formula  space group  case  functional  remark  result
Y2InCu3  P4mm  -  DFT (LDA)  doubtful: it includes the strain energy of another functional's geometry  formation energy from the elements -0.2 eV per atom
LaLu2Zn  P4mm  on the lattice of LaSc2Zn  DFT-PBEsol  -  near-Fermi-level density of states (DOS, window half-width ≈ 0.2 eV) 1.000 states/eV per atom; average Fermi velocity 3.198 10⁵ m/s; direction-averaged ωp 3.691 eV; free-carrier plasma energy in the ab plane 4.122 eV; Drude plasma frequency for light polarized along c 2.624 eV; directionally averaged resistivity–mean free path product 14.80 10⁻¹⁶ Ω m²
tetragonal Ag8Ge  I4/mmm, #139  -  DFT-PBEsol  -  bulk modulus K 115 GPa
tetragonal Fe2CoPtNi2  P4mm, #99  under biaxial strain of -0.8% in the (110) plane  r²SCAN+rVV10  -  near-Fermi-level density of states (DOS, window half-width ≈ 0.2 eV) 0.798 states/eV per atom; spin polarisation of the electronic states near the Fermi level -63.75 %; max. atomic spin moment ms 3.034 Bohr magnetons; strain energy 0.908 meV per atom; average in-plane normal stress (+ tensile, − compressive) -1.384 GPa
orthorhombic Ag3Pt5  Amm2, #38  keeping the Ag3Au5 lattice  DFT (LDA)  -  near-Fermi-level density of states (DOS, window half-width ≈ 0.2 eV) 0.847 states/eV per atom
tetragonal B5N4Sb  I-4m2, #119  -  DFT-PBEsol  -  near-Fermi-level density of states (DOS, window half-width ≈ 0.2 eV) 0.118 states/eV per atom
NiTaF6  Fm-3m  -  DFT-r2SCAN  -  spin polarisation of the electronic states near the Fermi level 29.68 %; max. atomic spin moment ms 1.439 Bohr magnetons
tetragonal ordered Mg0.2Cd0.4Zn0.4Se  I-4m2, #119  -  DFT-HSE06  -  crystallographic density Dx 4.938 g/cm³; mean nearest-neighbor separation 2.546 Å; a-axis lattice constant 4.179 Å; lattice parameter c 29.83 Å; ⟨dNN⟩ (Cd site, 4-fold coordination) 2.642 Å
tetragonal CdLa3Y2  P4/mmm, #123  -  DFT-PBEsol  -  bulk modulus K 37 GPa
MnSi2  P4/mmm  -  MS2  -  total magnetic moment per atom 0.3 μB/atom
rhombohedral CdIn2GeO6  R-3, #148  -  PET-MAD-S 1.6 (machine-learned potential)  -  bulk modulus K 153 GPa
BiInS3  R-3  -  DFT-r2SCAN  -  conduction-band effective mass 0.29 m0